First-principles data

Calculations on Zn2SiO4 (Pbca) with r2SCAN yield a static dielectric constant of 8.1. In the lab, Zn2SiO4 (willemite, R-3) shows a static permittivity of 6.6 (ceramic, millimetre-wave frequency).

Calculations on hexagonal As1 Ga1 O1 Sr1 (P6₃mc) with HSE06 yield a static dielectric constant of 12.3.

With r2SCANh, we obtain for tetragonal Ag1 Ga1 S4 Sn1 (I-4) a static dielectric constant of 8.6.

With HSE06, we obtain for Ca4Nb2O9 (P21/c) a static dielectric constant of 36.8. In the lab, Ca4Nb2O9 (phase not stated) shows a static permittivity of 28 (ceramic, at microwave frequency).

Calculations on monoclinic O4 Sn1 Zr1 (P2/c) with PBE0 yield a static dielectric constant of 17.5.

Calculations on benitoite-type BaSnSi₃O₉ with r2SCANh yield a static dielectric constant of 7.4.

Calculations on monoclinic Mg1 O6 Tb2 Ti1 (P2₁/c) with r2SCANh yield a static dielectric constant of 22.3.

Calculations on tetragonal Ag2 Mg1 S4 Si1 (I-42m) with r2SCANh yield a static dielectric constant of 7.4.

With r2SCANh, we obtain for LaTa7O19 (P-6c2) a static dielectric constant of 37.4.

Calculations on tetragonal Ag1 In1 S4 Si1 (I-4) with r2SCAN+rVV10 yield a static dielectric constant of 8.6.

With r2SCAN, we obtain for trigonal O2 S1 Sc2 (P-3m1) a static dielectric constant of 17.9.

With r2SCAN+U+rVV10, we obtain for Ba2S3 (I41md) a static dielectric constant of 12.8.

With HSE06, we obtain for Ruddlesden-Popper Ba₂SnO₄ (I4/mmm) a static dielectric constant of 18.8.

With r2SCAN0, we obtain for monoclinic Ca(BrO₃)₂·H₂O (P2₁/c) a static dielectric constant of 6.2.

With r2SCAN, we obtain for hexagonal O4 Ta1 Tl3 (P6₃) a static dielectric constant of 8.9.

With HSE06, we obtain for tetragonal O4 Sn1 Sr2 (P4₂/ncm) a static dielectric constant of 14.7.

Calculations on Cu2CdSiTe2S2 (C2) with HSE06 yield a static dielectric constant of 10.1.

With r2SCAN, we obtain for trigonal Ge2 Mg1 S14 Sm6 (P3) a static dielectric constant of 15.9.

Calculations on α-LiAlO₂ with HSE06 yield a static dielectric constant of 11.6.

With HSE06, we obtain for tetragonal O5 S2 Tb2 Ti2 (I4/mmm) a static dielectric constant of 34.3.

Calculations on double perovskite Ba₂NiMoO₆ (Fm-3m) with r2SCAN+U, with HSE06's ε∞ yield a static dielectric constant of 21.3.

Calculations on LuP3O9 (Cc) with r2SCAN yield a static dielectric constant of 5.6.

Calculations on tetragonal Al2 Ge1 N4 Zn1 (I-42m) with HSEsol yield a static dielectric constant of 8.5.

With r2SCAN, we obtain for tetragonal Ca1 Li2 S4 Si1 (I-42m) a static dielectric constant of 11.4.

Calculations on gittinsite (CaZrSi₂O₇) with r2SCAN+rVV10 yield a static dielectric constant of 10.8.

Calculations on triclinic Cu1 O6 V2 (P-1) with r2SCAN+U, with HSE06's ε∞ yield a static dielectric constant of 11.2.

With r2SCAN, we obtain for orthorhombic Ca1 Ga4 O8 Sr1 (Imm2) a static dielectric constant of 13.3.

With r2SCANh, we obtain for Ag2BeGeSe4 (I-4) a static dielectric constant of 9.7.

Calculations on CuAu-ordered InAlAs₂ with HSEsol yield a static dielectric constant of 11.8.

Calculations on Mg3CdS4 (Pmn21) with r2SCAN+rVV10 yield a static dielectric constant of 6.8.

Calculations on orthorhombic Nb3 O12 Rb1 Te2 (Pbcm) with r2SCANh yield a static dielectric constant of 21.1.

Calculations on beta-HfMo₂O₈ (C2/c) with r2SCANh yield a static dielectric constant of 12.3.